compound & case & theory & remark & result \\
\hline
A-La$_2$O$_3$ & Be on the La site & DD-RSH-CAM & - & Be–O nearest-neighbour bond length for charge -1 1.58 Å; off-center displacement of Be (charge state -1) 1.19 Å \\
LiNbO3-type TaLiO$_3$ & Be on the Ta site & DD-RSH-CAM & this charge state isn't settled & Be–O nearest-neighbour bond length for charge +3 1.52 Å; off-center displacement of Be (charge state +3) 1.41 Å; Be–O nearest-neighbour bond length for charge +2 1.53 Å; off-center displacement of Be (charge state +2) 1.34 Å; Be–O nearest-neighbour bond length for charge +1 1.58 Å; off-center displacement of Be (charge state +1) 0.93 Å \\